Task: estimate the PBEsol result for tetragonal CdZnSi$_2$As$_4$ in I$\bar{4}$, #82 (+2% biaxial strain in (100), no Poisson relaxation).
Answer: frequency of the lowest Γ-point optical mode (negative values denote imaginary frequencies) 60.16 cm^-1

Q: What does HSE12 give for monoclinic RbNa$_2$Sc$_3$S$_6$ in Cm, #8 (lattice fixed to that of RbNa$_2$Sc$_3$Se$_6$) (remark: doubtful: a control may not isolate what it is meant to, or may not be quite as described)?
A: The frequency of the lowest Γ-point optical mode (negative values denote imaginary frequencies) is 72.52 cm^-1.

Task: estimate the PBEsol result for AlTaO4 in Cmmm.
Answer: frequency of the lowest Γ-point optical mode (negative values denote imaginary frequencies) 108.0 cm^-1

Task: estimate the rVV10 result for monoclinic AsSI in C2/m, #12.
Answer: frequency of the lowest Γ-point optical mode (negative values denote imaginary frequencies) -61.52 cm^-1

Q: What does WC give for Cu2TiP2 in P-3m1?
A: The frequency of the lowest Γ-point optical mode (negative values denote imaginary frequencies) is 129.6 cm^-1.

Q: What does BLYP give for tetragonal Ba$_2$MgSe$_2$Cl$_2$ in I4/mmm, #139?
A: The frequency of the lowest Γ-point optical mode (negative values denote imaginary frequencies) is -67.94 cm^-1, the ε$_∞$ (isotropic average) is 4.080, the polarization-averaged long-wavelength refractive index is 2.020 and the optical anisotropy Δn (n$_e$ − n$_o$) is -0.134.

Q: What does r²SCAN give for monoclinic YNbSe$_4$ in C2/c, #15 (biaxial ε$_∥$ = +2%, (010) plane)?
A: The frequency of the lowest Γ-point optical mode (negative values denote imaginary frequencies) is 59.59 cm^-1.

Task: estimate the HSE06 result for C38-type MnAlGe (remark: doubtful).
Answer: frequency of the lowest Γ-point optical mode (negative values denote imaginary frequencies) 112.7 cm^-1

Task: estimate the SOGGA result for zinc-blende ZnSe (+3% uniaxial deformation along [001], cell otherwise fixed).
Answer: frequency of the lowest Γ-point optical mode (negative values denote imaginary frequencies) 201.6 cm^-1

Task: estimate the LDA result for trigonal S in P3$_2$21, #154 (+1.5% uniaxial deformation along [0001], cell otherwise fixed) (remark: doubtful: it relaxed to a cell whose proportions differ from the given one's by over 8%).
Answer: frequency of the lowest Γ-point optical mode (negative values denote imaginary frequencies) 17.54 cm^-1

Task: estimate the PET-OMAD-S (machine-learned potential) result for rhombohedral Al$_5$As$_3$Sb$_2$ in R3m, #160.
Answer: frequency of the lowest Γ-point optical mode (negative values denote imaginary frequencies) 41.21 cm^-1, Tr(κ$_L$)/3 at room temperature 27.58 W m-1 K-1, lattice thermal conductivity perpendicular to the c axis at room temperature 31.33 W m-1 K-1 and orientation-averaged phonon thermal conductivity at room temperature for isotopically pure material 27.87 W m-1 K-1

Q: What does PBEsol give for trigonal MgHgSeTe in P3m1, #156?
A: The frequency of the lowest Γ-point optical mode (negative values denote imaginary frequencies) is 18.14 cm^-1.